{"compound": "C15H16F3NO4", "space_group": "P-1", "method": "r²SCAN+rVV10", "formation energy [eV per atom]": -0.4}
{"compound": "Sr2YCu2CoO7", "space_group": "Fmmm", "method": "r²SCAN+U shifted to the HSE06 gap", "refractive index at 589 nm (along a)": 2.47, "refractive index at 589 nm (along b)": 2.45, "refractive index at 589 nm (along c)": 2.11}
{"compound": "Er2Pd2In", "space_group": "P4/mbm", "method": "DFT-r2SCAN", "electrons per atom (filled shells, Er 5d)": 2.0, "band centre from the Fermi level (filled shells, Er 5d) [eV]": -2.54, "electrons per atom (filled shells, Pd 4d)": 9.3, "band centre from the Fermi level (filled shells, Pd 4d) [eV]": -3.50, "electrons per atom (filled shells, In 5s)": 1.2, "band centre from the Fermi level (filled shells, In 5s) [eV]": -5.71}
{"compound": "Fe4O5F3", "space_group": "P1", "method": "r²SCAN+U", "electron density of states mass [m_e]": 1.3, "effective density of conduction states at 300 K [per cm³]": 3.6e+19, "distance to the next conduction band of its spin [eV]": 1.37, "distance to the conduction bottom of the other spin [eV]": 0.17, "hole mass [m_e]": 5.2, "hole density of states mass [m_e]": 7.0}
{"compound": "Zr4Ni2H9", "space_group": "P-1", "method": "DFT-r2SCAN", "interband ε2 (3 eV)": 11, "interband ε2 (5 eV)": 7.6}
{"compound": "Zr13S24", "space_group": "P-1", "method": "DFT-r2SCAN", "plasma frequency [eV]": 1.30, "rms Fermi velocity [×10⁵ m/s]": 2.08, "resistivity times mean free path [×10⁻¹⁶ Ω m²]": 65.3, "lowest plasma frequency [eV]": 0.58, "highest plasma frequency [eV]": 1.58, "resistivity times mean free path along best axis [×10⁻¹⁶ Ω m²]": 44.7}
{"compound": "TlPuO", "space_group": "P4/nmm", "method": "DFT-r2SCAN", "formation energy [eV per atom]": -2.0}
{"compound": "In3BiTe", "space_group": "P2_1/m", "method": "r²SCAN+rVV10", "resistivity times mean free path along worst axis [×10⁻¹⁶ Ω m²]": 575}
{"compound": "Na2AgRhBr6", "space_group": "R3", "method": "r²SCAN+rVV10", "electron density of states mass [m_e]": 3.1, "effective density of conduction states at 300 K [per cm³]": 1.4e+20, "distance to the next conduction band [eV]": 0.64, "hole mass [m_e]": 4.6, "hole density of states mass [m_e]": 8.1, "effective density of valence states at 300 K [per cm³]": 5.8e+20}
{"compound": "Ca2Zn4Ga3Al", "space_group": "P-4m2", "method": "DFT-r2SCAN", "plasma frequency [eV]": 5.99, "rms Fermi velocity [×10⁵ m/s]": 8.77, "resistivity times mean free path [×10⁻¹⁶ Ω m²]": 12.4, "lowest plasma frequency [eV]": 5.54, "highest plasma frequency [eV]": 6.20, "resistivity times mean free path along best axis [×10⁻¹⁶ Ω m²]": 11.5}
{"compound": "MgHf2Pt3", "space_group": "Imma", "method": "DFT-r2SCAN", "plasma frequency [eV]": 4.52, "rms Fermi velocity [×10⁵ m/s]": 5.06, "resistivity times mean free path [×10⁻¹⁶ Ω m²]": 13.3, "lowest plasma frequency [eV]": 3.77, "highest plasma frequency [eV]": 5.10, "resistivity times mean free path along best axis [×10⁻¹⁶ Ω m²]": 10.2}
{"compound": "K3RaCu7S6", "space_group": "C2/m", "method": "DFT-r2SCAN", "nearest neighbours (Cu–S) [Å]": 2.16, "nearest neighbours (K–S) [Å]": 3.07, "nearest neighbours (Ra–S) [Å]": 3.27}
{"compound": "SmCoB5O10", "space_group": "P21/c", "method": "r²SCAN+U", "elastic constant (C44) [GPa]": 99.3, "elastic constant (C55) [GPa]": 85.1, "elastic constant (C66) [GPa]": 86.5, "elastic constant (C15) [GPa]": 45.9, "elastic constant (C25) [GPa]": 9.5, "elastic constant (C35) [GPa]": -4.1}
{"compound": "Ni2Pt2SnSi", "space_group": "P4mm", "method": "DFT-r2SCAN", "mean Bader basin volume (Ni) [Å³]": 11.6, "mean Bader basin volume (Pt) [Å³]": 19.3, "mean Bader basin volume (Sn) [Å³]": 15.3, "mean Bader basin volume (Si) [Å³]": 9.2}
{"compound": "RbSrSbCl6", "space_group": "P312", "method": "r²SCAN+rVV10", "nearest neighbours (Sb–Cl) [Å]": 2.67, "nearest neighbours (Sr–Cl) [Å]": 2.88, "nearest neighbours (Rb–Cl) [Å]": 3.24}
{"compound": "YAgAl4Ge2", "space_group": "R-3m", "method": "DFT-r2SCAN", "states at the Fermi level [per eV per atom]": 0.18}
{"compound": "AgMnAs2O7", "space_group": "C2", "method": "r²SCAN+U", "electrons per atom (filled shells, Ag 4d)": 9.8, "band centre from the valence band top (filled shells, Ag 4d) [eV]": -1.45, "electrons per atom (filled shells, Mn 3d)": 4.9, "band centre from the valence band top (filled shells, Mn 3d) [eV]": -4.10, "electrons per atom (filled shells, As 4s)": 0.5, "band centre from the valence band top (filled shells, As 4s) [eV]": -10.23}
{"compound": "Sc5RuAl4", "space_group": "P4/mmm", "method": "DFT-r2SCAN", "computed band gap [eV]": 0.0}
{"compound": "Y3Ag2Zn4", "space_group": "C2/m", "method": "DFT-r2SCAN", "reflectance (450 nm) [%]": 39, "reflectance (550 nm) [%]": 64, "reflectance (633 nm) [%]": 71, "reflectance (650 nm) [%]": 72}
{"compound": "C8H20AuF6N4P", "space_group": "C2/m", "method": "r²SCAN+rVV10 shifted to the HSE06 gap", "refractive index at 589 nm (along b)": 1.55, "refractive index at 589 nm (at 39° from a)": 1.64, "refractive index at 589 nm (at 31° from c)": 1.71}
{"compound": "C8H8DyNO9", "space_group": "P-1", "method": "r²SCAN+rVV10", "electron mass (at 16° from [10−1]) [m_e]": 3.2, "electron mass (at 12° from b) [m_e]": 4.9, "electron mass (at 18° from [1−11]) [m_e]": 5.9}
{"compound": "KSb2F7", "space_group": "P21/c", "method": "r²SCAN+rVV10", "elastic constant (C11) [GPa]": 32.1, "elastic constant (C12) [GPa]": 22.7, "elastic constant (C13) [GPa]": 20.6, "elastic constant (C22) [GPa]": 71.8, "elastic constant (C23) [GPa]": 18.3, "elastic constant (C33) [GPa]": 35.2}
{"compound": "Sr5P3H", "space_group": "P6_3/mcm", "method": "r²SCAN + SOC", "valence spin splitting [meV]": 0.00, "valence spin splitting coefficient α [eV Å]": 0.00, "conduction spin splitting [meV]": 0.00, "conduction spin splitting coefficient α [eV Å]": 0.00}
{"compound": "C12H8N2O4S", "space_group": "C2/c", "method": "r²SCAN+rVV10", "mean Bader charge (C) [e]": 0.02, "mean Bader charge (H) [e]": 0.11, "mean Bader charge (O) [e]": -0.50, "mean Bader charge (N) [e]": 0.34, "mean Bader charge (S) [e]": 0.21}
{"compound": "Rb2TaPd3S6", "space_group": "Fmmm", "method": "DFT-r2SCAN", "mean Bader basin volume (Rb) [Å³]": 29.0, "mean Bader basin volume (Pd) [Å³]": 19.6, "mean Bader basin volume (Ta) [Å³]": 12.0, "mean Bader basin volume (S) [Å³]": 26.9}
{"compound": "Ba2AgCuTe2F2", "space_group": "P-4m2", "method": "r²SCAN shifted to the HSE06 gap", "computed onset above band gap [eV]": 0.43, "onset of direct absorption at 10 per μm [eV]": 3.32, "direct absorption at 589 nm [per μm]": 0.00, "efficiency of an ideal solar cell 0.5 μm thick by direct absorption [%]": 8.8}
{"compound": "ScMgZn17", "space_group": "R3m", "method": "DFT-r2SCAN", "electrons per atom (filled shells, Sc 3d)": 2.4, "band centre from the Fermi level (filled shells, Sc 3d) [eV]": -1.59, "electrons per atom (filled shells, Zn 3d)": 10, "band centre from the Fermi level (filled shells, Zn 3d) [eV]": -7.98}
{"compound": "Rb2ScSe3", "space_group": "Cmcm", "method": "r²SCAN+rVV10", "reflectance (450 nm) [%]": 13, "reflectance (550 nm) [%]": 27, "reflectance (633 nm) [%]": 36, "reflectance (650 nm) [%]": 37}
{"compound": "Ni4Ir2Pt3", "space_group": "C2/m", "method": "DFT-r2SCAN", "site moments (Ir) [μB]": 0.53}
{"compound": "C9H9Br3N2O3", "space_group": "P-1", "method": "r²SCAN+rVV10", "bulk over shear modulus": 2.19, "longitudinal sound speed [km/s]": 3.06, "transverse sound speed [km/s]": 1.63, "mean sound speed [km/s]": 1.82, "Debye temperature [K]": 238, "minimum lattice thermal conductivity [W/(m K)]": 0.68}
{"compound": "Y6ScS8", "space_group": "Fm-3m", "method": "DFT-r2SCAN", "nearest neighbours (Sc–S) [Å]": 2.66, "nearest neighbours (Y–S) [Å]": 2.74}
{"compound": "Hf3Co6Al2", "space_group": "Im-3m", "method": "DFT-r2SCAN", "nearest neighbours (Co–Al) [Å]": 2.40, "nearest neighbours (Hf–Co) [Å]": 2.63}